At the HSE06@PBE level, rhombohedral KNbO₃ (-0.8% [112̄0] uniaxial strain) shows a calculated band gap of 4.09 eV.

At the r2SCAN level, the tungsten nitride WN₂ [P6₃/mmc, No. 194] shows a calculated band gap of 1.42 eV.